Within transition-state theory on rev-vdW-DF2//r²SCAN+rVV10, the reaction Mo(PhEt)2 → Mo(PhEt)* + PhEt* (Mo(PhEt)2 = bis(ethylbenzene)molybdenum) on bare Co(0001) (1.47 nm² cell, gas at 10 Pa) (remark: this method missed its lab check on sticking probabilities; from a constrained structure, not a true saddle; the adsorbed molecule has a nearly broken bond; with estimated vibrations) is found to have an Arrhenius activation energy of the reaction from the adsorbed state at 250 °C of 0.12 eV and a log k (base 10, k in s⁻¹) for the surface reaction from the adsorbed state at 250 °C of 11.1.

Within transition-state theory on ωB97M-V//r²SCAN+rVV10, the reaction O-H* + NiCp2 → O-Ni(C5H5)* + CpH (NiCp2 = bis(cyclopentadienyl)nickel) on methylated amorphous SiO2 (a model of SiOCH), with 2.8 Si-CH3 and 1.4 OH per nm² (1.45 nm² cell, gas at 10 Pa) (remark: r2SCAN+rVV10 missed its lab check on sticking probabilities; one patch of a glass that a learned potential made; the slab may have a lower form) is found to have an Arrhenius activation energy of the reaction from the adsorbed state at 250 °C of 0.87 eV, a log k (base 10, k in s⁻¹) for the surface reaction from the adsorbed state at 250 °C of 3.5, a log10 of the reverse rate constant in s⁻¹ at 250 °C of 7.6 and a log10 γ (γ = reaction probability per collision) at 250 °C of -7.4.

The reaction Ru(tmm)(CO)3 → Ru(tmm)(CO)2* + CO (Ru(tmm)(CO)3 = tricarbonyl(trimethylenemethane)ruthenium) at a full inhibitor layer of aniline (bound by aniline → C6H6N* + H*; 2.7 per nm²), less one molecule per cell, on Al<sub>2</sub>O<sub>3</sub> (amorphous, bare surface) (1.11 nm² cell, gas at 10 Pa) was studied in transition-state theory on ωB97M-V//r²SCAN+rVV10 (remark: not checked against measurements; an unconfirmed saddle; one patch of a glass that a learned potential made; with estimated vibrations), where its Arrhenius activation energy of the reaction from the adsorbed state at 250 °C equals 1.81 eV, its log k (base 10, k in s⁻¹) for the surface reaction from the adsorbed state at 250 °C equals -3.3, its log10 of the reverse rate constant in s⁻¹ at 250 °C equals 10.7 and its log10 γ (γ = reaction probability per collision) at 250 °C equals -12.2.

Within transition-state theory on optB88-vdW//r²SCAN+rVV10, the reaction [C2H5S]* + Ru(tmm)(CO)3 → [C2H5S]Ru(tmm)(CO)2* + CO (Ru(tmm)(CO)3 = tricarbonyl(trimethylenemethane)ruthenium) at a full inhibitor layer of diethyl sulfide (bound by Et2S → C2H5S* + C2H5*; 2.2 per nm²) on clean (100) surface of TiN (1.78 nm² cell, gas at 10 Pa) (remark: not checked against measurements; a higher saddle may lie on the way; an unconfirmed saddle; with estimated vibrations) is found to have an Arrhenius activation energy of the reaction from the adsorbed state at 250 °C of 1.75 eV, a log k (base 10, k in s⁻¹) for the surface reaction from the adsorbed state at 250 °C of -3.8 and a log10 γ (γ = reaction probability per collision) at 250 °C of -13.0.

Within transition-state theory on optB88-vdW//r²SCAN+rVV10, the reaction [C6H5N]H* + Hf(NMe2)4 → [C6H5N]Hf(NMe2)3* + HNMe2 (Hf(NMe2)4 = tetrakis(dimethylamido)hafnium) at a full inhibitor layer of aniline (bound by aniline + OH* → C6H6N* + H2O; 3.3 per nm²) on La<sub>2</sub>O<sub>3</sub>(0001) (hexagonal, hydroxylated, 10.0 OH/nm²) (1.20 nm² cell, gas at 10 Pa) (remark: not checked against measurements; a higher saddle may lie on the way; an unconfirmed saddle; other bonds change too; the slab has a lower form; the surface has many forms, and lower ones may exist; the true top may be higher; with estimated vibrations) is found to have an Arrhenius activation energy of the reaction from the adsorbed state at 250 °C of 1.59 eV, a log k (base 10, k in s⁻¹) for the surface reaction from the adsorbed state at 250 °C of -4.8 and a log10 γ (γ = reaction probability per collision) at 250 °C of -18.0.

The reaction [C4H11O3Si]H* + Hf(NMe2)4 → [C4H11O3Si]Hf(NMe2)3* + HNMe2 (Hf(NMe2)4 = tetrakis(dimethylamido)hafnium) at a full inhibitor layer of butyltrihydroxysilane (bound by Si(nBu)(OH)3 → SiC4H11O3* + ½ H2; 5.4 per nm²) on pristine W(110) (1.48 nm² cell, gas at 10 Pa) was studied in transition-state theory on rev-vdW-DF2//r²SCAN+rVV10 (remark: not checked against measurements; from a constrained structure, not a true saddle; with estimated vibrations), where its Arrhenius activation energy of the reaction from the adsorbed state at 250 °C equals 3.82 eV, its log k (base 10, k in s⁻¹) for the surface reaction from the adsorbed state at 250 °C equals -28.3 and its log10 γ (γ = reaction probability per collision) at 250 °C equals -43.8.

Within transition-state theory on optB88-vdW//r²SCAN+rVV10, the reaction MoO2Cl2 → MoO2Cl* + Cl* at a full inhibitor layer of aniline (bound by aniline → C6H6N* + ½ H2; 3.3 per nm²), less one molecule per cell, on pristine Ru(10-10) (0.92 nm² cell, gas at 10 Pa) (remark: not checked against measurements; from a constrained structure, not a true saddle; its electronic state is in doubt; r2SCAN+rVV10's magnetism here may be an artefact; with estimated vibrations) is found to have an Arrhenius activation energy of the reaction from the adsorbed state at 400 °C of 0.60 eV, a log k (base 10, k in s⁻¹) for the surface reaction from the adsorbed state at 400 °C of 8.7, a log10 of the reverse rate constant in s⁻¹ at 400 °C of 12.3 and a log10 of the gross forward rate per site in s⁻¹ at 400 °C, not corrected for the reverse reaction of 4.2.

Within transition-state theory on r²SCAN+rVV10, the reaction Ru(EtCp)2 → C14H17Ru* + H* (by C-H scission; Ru(EtCp)2 = bis(ethylcyclopentadienyl)ruthenium) at a full inhibitor layer of ethanol (bound by EtOH + OH* → C2H5O* + H2O; 3.4 per nm²), less one molecule per cell, on amorphous MoO<sub>3</sub> with 4.1 × 10¹⁴ OH/cm² (model of Mo native oxide) (1.46 nm² cell, gas at 10 Pa) (remark: not checked against measurements; from a constrained structure, not a true saddle; its electronic state is in doubt; one patch of a glass that a learned potential made; the adsorbed precursor is ionized, so this holds only at about one per cell; with estimated vibrations) is found to have an Arrhenius activation energy of the reaction from the adsorbed state at 250 °C of 1.34 eV, a log10 of the prefactor of the reaction from the adsorbed state in s⁻¹ at 250 °C of 13.6, a log k (base 10, k in s⁻¹) for the surface reaction from the adsorbed state at 250 °C of 0.7 and a log10 of the gross forward rate per site in s⁻¹ at 250 °C, not corrected for the reverse reaction of -2.6.

Within transition-state theory on HSE06-D3(BJ)//r²SCAN+rVV10, the reaction Ru(PhEt)(Et-chd) → RuC8H12* + C8H10* (and then C8H10 leaves to the gas; Ru(PhEt)(Et-chd) = (1-ethyl-1,4-cyclohexadiene)(ethylbenzene)ruthenium) on amorphous Ta<sub>2</sub>O<sub>5</sub> with 4.7 OH/nm² (1.27 nm² cell, gas at 10 Pa) (remark: r2SCAN+rVV10 missed its lab check on sticking probabilities; a lower path may exist; crowded by its periodic images; one patch of a glass that a learned potential made; the saddle may be that of another motion; the slab has a lower form) is found to have an Arrhenius activation energy of the reaction from the adsorbed state at 250 °C of 1.90 eV, a log k (base 10, k in s⁻¹) for the surface reaction from the adsorbed state at 250 °C of -4.8, a log10 of the reverse rate constant in s⁻¹ at 250 °C of 6.1 and a log10 γ (γ = reaction probability per collision) at 250 °C of -8.1.

Within transition-state theory on optB88-vdW//r²SCAN+rVV10, the reaction Mo(cht)(CO)3 → C10H7MoO3* + H* (by C-H scission, on the surface's metal atoms; Mo(cht)(CO)3 = tricarbonyl(cycloheptatriene)molybdenum) on distorted cubic TaN(100), bare (1.54 nm² cell, gas at 10 Pa) (remark: r2SCAN+rVV10 missed its lab check on sticking probabilities; a structure isn't fully relaxed; its electronic state is in doubt; the adsorbed molecule has a nearly broken bond; the ideal slab's distortion is peculiar to this cell) is found to have an Arrhenius activation energy of the reaction from the adsorbed state at 250 °C of 0.86 eV and a log k (base 10, k in s⁻¹) for the surface reaction from the adsorbed state at 250 °C of 5.1.

The reaction [C8H17O3P]H* + HfCp(NMe2)3 → [C8H17O3P]Hf(C5H5)(NMe2)2* + HNMe2 (HfCp(NMe2)3 = (cyclopentadienyl)tris(dimethylamido)hafnium) at a full inhibitor layer of octylphosphonic acid (bound by OctPO3H2 + NH2* → PC8H18O3* + NH3; 4.3 per nm²), less one molecule per cell, on a-Si<sub>3</sub>N<sub>4</sub> with an areal density of 4.3 per nm² for NH<sub>2</sub> and 4.3 per nm² for NH (1.16 nm² cell, gas at 10 Pa) was studied in transition-state theory on optB88-vdW//r²SCAN+rVV10 (remark: not checked against measurements; its edge-sharing tetrahedra may be unusually reactive; one patch of a glass that a learned potential made; the reference layer relaxed to a lower form; the slab has a lower form; with estimated vibrations), where its Arrhenius activation energy of the reaction from the adsorbed state at 250 °C equals 1.75 eV, its log k (base 10, k in s⁻¹) for the surface reaction from the adsorbed state at 250 °C equals -7.9, its log10 of the reverse rate constant in s⁻¹ at 250 °C equals -3.7, its Arrhenius activation energy of the gaseous product's desorption step, 250 °C equals 0.83 eV, its log10 of the first-order rate constant for desorption of the gaseous product in s⁻¹ at 250 °C equals 10.4 and its log10 γ (γ = reaction probability per collision) at 250 °C equals -18.8.

Within transition-state theory on rev-vdW-DF2//r²SCAN+rVV10, the reaction MoF6 → MoF5* + F* at a full inhibitor layer of butanal (bound by butanal → C4H7O* + ½ H2; 5.9 per nm²) on bare Mo(110) (1.54 nm² cell, gas at 10 Pa) (remark: not checked against measurements; each molecule is taken to wait as the bound ion; from a constrained structure, not a true saddle; the adsorbed precursor is ionized, so this holds only at about one per cell; the inhibitors move aside, over an unknown barrier; the top may be a constrained point on the way into the layer; with estimated vibrations) is found to have an Arrhenius activation energy of the reaction from the adsorbed state at 400 °C of 1.71 eV, a log k (base 10, k in s⁻¹) for the surface reaction from the adsorbed state at 400 °C of -0.6 and a log10 of the gross forward rate per site in s⁻¹ at 400 °C, not corrected for the reverse reaction of -2.9.